First-principles data

Compound, Symmetry, Method, Bulk modulus [GPa], lab value
HfNb3C4, #12, r2SCAN, 295, -
Nb2Te2Se, #12, r2SCAN, 51, -
BiNiTe, #31, PBEsol, 87, -
Tl3GeTe3, #2, r2SCAN+rVV10, 20, -
HoFe4Ge2, #136, r2SCAN, 127, -
Sc3Fe7B2, #194, r2SCAN, 147, -
Lu6FeBi2, #189, r2SCAN+rVV10, 67, -
Sc6TcBi2, #189, r2SCAN, 73, -
Ag4HgGe2S7, Cc, r2SCAN, 51, -
ZnIn2GeN4, #31, r2SCAN, 157, -
Mg2HgTe3, #44, r2SCAN+rVV10, 40, -
Ho3Cd8, #166, r2SCAN, 63, -
CaBi2O6, #162, r2SCAN, 91, -
O3-NaCoO2, R-3m, r2SCAN+U, 159, -
Ni6AlGe, #123, r2SCAN, 209, -
La4CoNi, #11, r2SCAN, 40, -
rosiaite-type CaSb2O6, -, r2SCAN+rVV10, 115, -
AgAl3As2Te2, #115, r2SCAN+rVV10, 62, -
Ru2O5, #15, r2SCAN, 170, -
filled skutterudite YFe4P12, -, r2SCAN, 166, bulk modulus = 144 GPa (filled skutterudite)
ScAsO3, #62, r2SCAN, 137, -
Mg2CdZnSe4, #121, r2SCAN+rVV10, 55, -
SrV2O5, Pmmn, r2SCAN+U, 71, -
Rb2AgCrCl6, Fm-3m, r2SCAN, 34, -